O vacancy with added F near the interface of orthorhombic Hf0.5Zr0.5O2(100) on amorphous SiO2, 0.7 Å into the orthorhombic Hf0.5Zr0.5O2 from interface 1 by HSE06 (remark: one site in one model; not checked against measurements) -> passivation reaction energy (negative if exothermic) exchanging atoms with F2 molecules (Fermi level at mid-gap of orthorhombic Hf0.5Zr0.5O2) -4.39 eV, passivation reaction energy (negative if exothermic) from HF, releasing 1/2 H2 (Fermi level at mid-gap of orthorhombic Hf0.5Zr0.5O2) -1.49 eV
shorted Hf0.5Zr0.5O2 FeCAP (Pca21 phase, (001) orientation) with CoAl(110) on both sides, 8 cation planes thick, ordered alloy, CsCl-type CoAl strained to fit the film, abrupt single-domain model, polarization counted from cubic fluorite, polarized from bottom to top, with one O moved from the film's outermost layer into the electrode at the bottom interface, one per 79 Å², neutral cell by PBEsol with a finer k-mesh on r2SCAN+rVV10 geometries (remark: not checked against measurements; the electrode is strained by up to 6.9%; an unfinished lab check has two electrodes in the wrong order) -> energy to move that O into the electrode 3.13 eV
Ir(111)/Mo(110)/Ir(111) heterostructure (fcc/bcc/fcc, 4 atomic planes of Mo), listed from the bottom up, matched at 15:14:15 surface cells, strained by up to 1.4%, each crystal's close-packed rows turned from the last one's by 11° then 11°, the two leads aligned by r2SCAN (remark: an idealized interface) -> interlayer spacing (between the Mo and the upper Ir) 2.29 Å, shortest Mo-Ir distance (between the Mo and the upper Ir) 2.49 Å
MgO, magnesium–oxygen divacancy, charge 0 by r2SCAN (remark: such values missed their lab check) -> initial-state O 1s binding-energy shift from the perfect crystal (mean over 4 atoms 2.5 Å from the defect's centre) -0.66 eV, initial-state O 1s binding-energy shift from the perfect crystal (one atom 3.3 Å from the defect's centre) -0.95 eV, initial-state O 1s binding-energy shift from the perfect crystal (one atom 3.7 Å from the defect's centre) 0.39 eV
amorphous HfO2 with 6.7 OH/nm², HfCl4 adsorbed on a full inhibitor layer of (dimethylamino)trimethylsilane (bound by SiMe3(NMe2) + H* → SiC3H9* + C2H7N; 2.5 per nm²), 1.19 nm² cell, gas at 10 Pa by transition-state theory on rev-vdW-DF2//r2SCAN+rVV10 (remark: not checked against measurements; one patch of a glass that a learned potential made; with estimated vibrations) -> log10 of the equilibrium fractional coverage by the intact molecule, ignoring reactions (250 °C) -7.2
W (Im-3m), Nb on W's site at the 1/2⟨111⟩ edge dislocation, Burgers vector 1/2⟨111⟩, line along ⟨112⟩, glide plane (110), one defect per 7.7 Å of line by PBEsol (remark: the same calculation in r2SCAN missed its lab check) -> binding energy to the dislocation (positive if they attract) 0.43 eV
gaseous PtS, name: platinum monosulfide by r2SCAN-D4//ωB97X-D3(BJ) (remark: not checked against measurements) -> vertical ionization energy 9.45 eV, adiabatic ionization energy 9.45 eV
rutile TiO2 codoped with 1 Sc_Ti and 1 Sb_Ti per 8 f.u., lowest arrangement found, stress-free, space group C2/m by r2SCAN+rVV10 (remark: not checked against measurements) -> effective coordination number of Sb 6, largest displacement of Sb from its ideal site 0.00 Å, mean bond length of Sc 2.072 Å, shortest bond of Sc 2.052 Å, effective coordination number of Sc 6, largest displacement of Sc from its ideal site 0.00 Å
interstitial H near the interface of amorphous Al2O3 on amorphous In3GaZn2O8, 0.2 Å into the amorphous Al2O3 from interface 2, bonded to 1 O at charge +1, bonded to 1 Ga at charge -1 by HSE06 (remark: one site in one model; a metastable level; the H stays a proton, with its electrons on the stack's own atoms; this method missed its lab check) -> transition level above valence band of amorphous In3GaZn2O8 (0/-1) 2.26 eV, transition level below conduction band of amorphous In3GaZn2O8 (0/-1) 0.00 eV, transition level above valence band of amorphous Al2O3 (0/-1) 2.76 eV, transition level below conduction band of amorphous Al2O3 (0/-1) 2.68 eV
amorphous Si3N4 with 4.3 NH2 and 4.3 NH per nm², reaction NH2* + aniline → NHPh* + NH3, 1.16 nm² cell, gas at 10 Pa by transition-state theory on optB88-vdW//r2SCAN+rVV10 (remark: r2SCAN+rVV10 missed its lab check on sticking probabilities; its edge-sharing tetrahedra may be unusually reactive; one patch of a glass that a learned potential made; the adsorbed and transition states count from slightly different forms of the surface; the slab has a lower form; with estimated vibrations) -> Arrhenius activation energy of the reaction from the adsorbed state (250 °C) 1.72 eV, log10 of the rate constant of the reaction from the adsorbed state in s⁻¹ (250 °C) -5.0
Tl_i in CDO (SiCOH), CH3/Si = 2/3, charge +1, Fermi level at mid-gap, mean over cells' lowest sites by r2SCAN (remark: not checked against measurements; the glass is a bond-switching model) -> solution energy (against bulk Tl) 0.28 eV, solution energy (against a free Tl atom) -1.80 eV
wurtzite AlN (P63mc), P on Al's site, charge -1, spin 1/2, about Cs symmetry, nucleus: N with 3 Al at 1.82 to 1.83 Å, 2.52 Å from the atom with the most spin by HSE06 (remark: this charge is never the stable one) -> isotropic ¹⁴N hyperfine coupling a 50.2 MHz, axial ¹⁴N hyperfine coupling b (A∥ = a + 2b) 7.89 MHz, quadrupole coupling eQVzz/h of ¹⁴N 0.65 MHz, field-gradient asymmetry η 0.36, net spin on the atom (in its Voronoi cell) 0.169 electrons, net s spin on the atom (in its PAW sphere) 0.018 electrons
clean (010) face of orthorhombic NiSi (Pnma, shortest axis b), C atom (in C3H9Si; bonded to 3 H and Si; one of 3 alike) of reacted SiMe3Cl (split into C3H9Si (on Si) and Cl (on Si)), coverage 0.89 per nm² by RPBE ΔSCF on r2SCAN+rVV10 geometries (remark: not checked against measurements; the thin slab distorts; the surface is metastable, as it has a lower form; other products may be lower) -> core-level C 1s binding-energy shift (relative to C bonded to 3 H and Si in gaseous SiMe3Cl, after adding the adsorbate-free surface's work function) -1.91 eV
ligand exchange reaction [Cr(H2O)6]³⁺ + HO2⁻ → [Cr(HO2)(H2O)5]²⁺ + H2O in water, ligand, in any protonation state: peroxide by PBE0-D3(BJ)/SMD//B3LYP-D4 with 12 explicit outer waters (remark: the same calculation in ωB97M-V/SMD missed its lab check; the method's mean absolute error on like measurements is 2.2 log units) -> log10 of the binding constant at 25 °C 7.7
the gas-phase dissociation AlCl3(AsH3)⁻ → AlCl2(AsH3) + Cl⁻ by ωB97M-V//ωB97X-D3(BJ) (remark: not checked against measurements) -> dissociation energy at 0 K 2.52 eV
CH2NH_ads on ruthenium (0001) by rev-vdW-DF2 (remark: this method missed its lab check on binding energies) -> harmonic free energy of adsorption at 10 Pa (200 °C) -0.62 eV, harmonic free energy of adsorption at 10 Pa (300 °C) -0.35 eV, harmonic free energy of adsorption at 10 Pa (400 °C) -0.09 eV
the reaction CH3C(C)CH3* → CH3C(C)CH2* + H* on Al/Co-terminated CoAl(110) by harmonic transition-state theory on RPBE//rev-vdW-DF2 -> log10 of the forward rate constant in s⁻¹ (200 °C) 2.0, log10 of the forward rate constant in s⁻¹ (300 °C) 3.8, log10 of the forward rate constant in s⁻¹ (400 °C) 5.1, log10 of the backward rate constant in s⁻¹ (300 °C, per site at unit coverages) 4.4
InAl7N8 (Cm), interstitial Si, an ordered alloy by DD-RSH-CAM (remark: a lower state may be missing; the guest may have taken a host atom's site; not converged with the cell's size; this method missed its lab check) -> transition level above valence band (+4/+2) 3.13 eV, transition level below conduction band (+4/+2) 2.09 eV
conversion of acac* and O* into CH3C(O)CC(CH3)O* and OH* over Ir(211), acac: acetylacetonate by harmonic transition-state theory on r2SCAN+rVV10//rev-vdW-DF2 (remark: the same calculation in rev-vdW-DF2 missed its lab check on barriers; a much lower path may exist) -> log10 of the forward rate constant in s⁻¹ (200 °C, per site at unit coverages) -7.7, log10 of the forward rate constant in s⁻¹ (300 °C, per site at unit coverages) -4.1, log10 of the forward rate constant in s⁻¹ (400 °C, per site at unit coverages) -1.6, log10 of the backward rate constant in s⁻¹ (300 °C, per site at unit coverages) -5.3
an extra Bi atom in amorphous Si3N4, Fermi level at mid-gap by HSE06 on r2SCAN geometries (remark: not checked against measurements; a learned potential made the glass; the guest binds to a flaw of the glass in some cells) -> most stable charge state 1 e
the reactant complex of the gas-phase reaction Hf(N(CH3)2)3Cp + C6H5OH → Hf(OC6H5)(N(CH3)2)2Cp + HN(CH3)2, singlet; second reactant: a molecular model of a phenolic hydroxyl; surface modeled: an oxidised carbon mask, or a resist by ωB97X-D3(BJ) -> Hf-N distance (bond that the reaction breaks) 2.11 Å, Hf-N Mayer bond order (bond that the reaction breaks) 0.82, H-O distance (bond that the reaction breaks) 0.99 Å, H-O Mayer bond order (bond that the reaction breaks) 0.88, Hf-O distance (bond that the reaction forms) 3.46 Å, Hf-O Mayer bond order (bond that the reaction forms) 0.09
4H-SiC, P dopant on a C site adjacent to a Si monovacancy, on the hexagonal site of Si and the quasi-cubic site of C, net spin 0 μB at charge -1 and 1 μB at charge -2, in a metastable form at charge -2 by r2SCAN (remark: the same atoms are lower as another defect) -> mass-weighted displacement ΔQ between the charge states (-1/-2) 1.79 amu^½ Å, largest displacement of an atom between the charge states (-1/-2) 0.25 Å
reaction PH2* → PH* + H* on Ru/Si-terminated CsCl-type RuSi(110) by rev-vdW-DF2 -> P-H distance in the transition state (breaking bond) 1.60 Å, magnitude of the transition state's imaginary frequency (rigid slab) 188 cm-1, net Bader charge on the adsorbate in the transition state -0.33 e, zero-point correction to the forward barrier -0.09 eV
Zn(iPr)2 adsorbed on α-cristobalite SiO2(101) with 4.9 single silanols per nm², coverage 0.61 per nm², intact by r2SCAN+rVV10 (remark: this method missed its lab check) -> adsorption energy (negative if bound) -0.75 eV